With r2SCAN+rVV10, we obtain for cubic ScPd3(110) deposited on zinc-blende BeTe(110) a shortest distance across the interface of 2.26 Å and an interface dipole Δ of -0.248 eV.
Calculations on SrF2(111) (fluorite type) with a Re(0001) overlayer with r2SCAN+rVV10 with HSE06 band edges yield an n-type SBH of 3.53 eV.
With r2SCAN+rVV10, we obtain for P63/mmc CuScO2(11-20) on Cmc21 Bi2SiO5(100) a shortest distance across the interface of 2.19 Å and an interface dipole Δ of -1.02 eV.
With r2SCAN+rVV10, we obtain for P-3m1 ZrSe2(0001) on Fm-3m CeO2(111) a work of separation W_sep of 0.431 J m-2, a shortest distance across the interface of 3.39 Å and an interface dipole Δ of -0.393 eV.
With r2SCAN+rVV10, we obtain for ZrO2(210) (polar orthorhombic hafnia structure) with a Ni(001) overlayer a separation between the metal and substrate slabs of 1.48 Å.
With r2SCAN+rVV10, we obtain for GaSe(0001) (P6_3/mmc) deposited on hexagonal InGaO3(0001) a work of separation W_sep of 0.260 J m-2, a shortest distance across the interface of 3.20 Å and an interface dipole Δ of -0.296 eV.
With r2SCAN+rVV10, we obtain for fcc Cu(111) deposited on fluorite-type HgF2(111) (remark: this method failed a lab check: work of separation) a work of separation W_sep of 1.81 J m-2.
With r2SCAN+rVV10, we obtain for cubic LiBr(100) deposited on tetragonal BaSrTi2O6(110) [perovskite (100)] a work of separation W_sep of 0.942 J m-2, a shortest distance across the interface of 2.10 Å and an interface dipole Δ of 0.521 eV.
Calculations on face-centered cubic Ag(100) deposited on thortveitite-type In2Si2O7(010), lattice match 3 with r2SCAN+rVV10 (remark: this method failed a lab check: work of separation) yield a work of separation W_sep of 1.45 J m-2.
Calculations on fcc Au(100) deposited on hexagonal LaSeF(10-14), lattice match 3 with r2SCAN+rVV10 yield a shortest distance across the interface of 2.54 Å and an interface dipole Δ of 1.43 eV.
With DFT (r2SCAN), we obtain for AlTaO4 (C2/m) a formation energy per atom of -3.21 eV atom⁻¹.
Calculations on La2(CN2)3 (C2/c) with DFT (r2SCAN) yield a bulk elastic modulus of 82 GPa.
Calculations on Mo0.75W0.25S2 on BiTeBr with r2SCAN+rVV10 yield an interface binding energy of 12.8 meV Å⁻², a separation between the two sheets of 3.38 Å and an interface dipole Δ of 0.0315 eV.
Calculations on the chalcopyrite CaGeN2(001)/hexagonal GaN(11-20) heterojunction with r2SCAN+rVV10 with HSE06 band edges yield a valence band offset of the film with respect to the substrate of -0.776 eV and a conduction band offset of the film with respect to the substrate of 0.0334 eV.
Calculations on Im-3m Mo(100) on Fm-3m BaO(100), fit 2 with r2SCAN+rVV10 (remark: this method failed a lab check: work of separation) yield a work of separation W_sep of 1.25 J m-2.
With r2SCAN+rVV10, we obtain for monoclinic SrNb2O6(011) deposited on tetragonal SrS2(100) a work of separation W_sep of 0.816 J m-2, a shortest distance across the interface of 2.59 Å and an interface dipole Δ of -1.94 eV.
With r2SCAN+rVV10, we obtain for Cmcm ZrSi2(010) on P42/mnm MoO2(001), fit 4 a work of separation W_sep of 2.74 J m-2, a shortest distance across the interface of 1.99 Å and a work function difference (film minus the substrate) of -0.237 eV.
Calculations on monoclinic Ga2O3(100) deposited on orthorhombic PdSe2(001) with r2SCAN+rVV10 yield a work of separation W_sep of 0.464 J m-2, a shortest distance across the interface of 2.88 Å and an interface dipole Δ of 0.238 eV.
Calculations on tetragonal TiAl3(101) deposited on monoclinic Y2SiO5(11-1) with r2SCAN+rVV10 yield a shortest distance across the interface of 1.77 Å and an interface dipole Δ of 1.91 eV.
With r2SCAN+rVV10, we obtain for F-43m YNiBi(110) on P21/c SrNb2O6(010) a work of separation W_sep of 1.07 J m-2, a shortest distance across the interface of 1.94 Å and an interface dipole Δ of 0.259 eV.
Calculations on the GaSe/Sb2Te3 vdW heterojunction with r2SCAN+rVV10 with HSE06 band edges (remark: this method failed a lab check: barrier for holes) yield a valence band offset of the bottom layer with respect to the top layer of 1.18 eV.
With r2SCAN+rVV10 with HSE06 band edges, we obtain for the tetragonal Na2HgO2(001)/cubic Ge(111) heterojunction a valence band offset of the film with respect to the substrate of -0.827 eV and a conduction band offset of the film with respect to the substrate of 1.29 eV.
Calculations on P-4m2 InGaAs2(100) [zincblende (110)] on Fm-3m PbTe(110), fit 3 with r2SCAN+rVV10 yield a work of separation W_sep of 0.463 J m-2, a shortest distance across the interface of 2.65 Å and an interface dipole Δ of 0.354 eV.
With r2SCAN+rVV10, we obtain for cubic SrS(100) deposited on rhombohedral NaInSe2(11-20) a work of separation W_sep of 0.454 J m-2, a shortest distance across the interface of 2.57 Å and an interface dipole Δ of -0.739 eV.